DFT-PBE predicts that SrC<sub>2</sub>N<sub>2</sub>Se<sub>2</sub> (C2/c) (on the lattice of SrC2N2S2) has a calculated energy gap of 3.13 eV.

DFT-PBE predicts that ZnV2O6 (C2) (+2.25% biaxial strain in the (001) plane, other dimensions held) (remark: doubtful: it includes the strain energy of another functional's geometry) has a strain-induced change in total energy of -4.600 meV atom⁻¹.

PBE+U gives Ba<sub>2</sub>EuGe<sub>2</sub> (P4<sub>3</sub>2<sub>1</sub>2) a ΔE<sub>f</sub> of -0.53 eV per atom.

PET-MAD-S 1.6 (machine-learned potential) predicts that TiGe<sub>2</sub>O<sub>6</sub> (C2) has a volume of 15.2 Å^3/atom.

GW (G0W0 from PBE) gives h-boron nitride (P6<sub>3</sub>/mmc) (at 1.5 GPa) a calculated energy gap of 4.80 eV. In the lab, BN (h-BN, P63/mmc) at ambient pressure shows a band gap of 5.97 eV (approximate).

SevenNet-0 (machine-learned potential) predicts that HfO6Pb2Ru (C2/m) has a modulus of rigidity (Hill average) of 59.29 GPa, a VRH-averaged elastic modulus E of 159.0 GPa, a Poisson's ratio (Voigt–Reuss–Hill average) of 0.341, an aggregate compressional wave velocity V<sub>P</sub> of 5.003 km/s, a speed of sound (shear waves, polycrystal) of 2.457 km/s and a Debye temperature from elastic wave velocities of 346.2 K.

PET-MAD-S 1.6 (machine-learned potential) predicts that ordered Mo<sub>0.2</sub>W<sub>0.8</sub> (C2/m) has a ΔE<sub>f</sub> of 0.00 eV per atom.

vdW-DF-cx gives PtMoS<sub>4</sub> (P2/m) a density of states within about 0.2 eV of the Fermi energy of 0.561 states/eV per atom.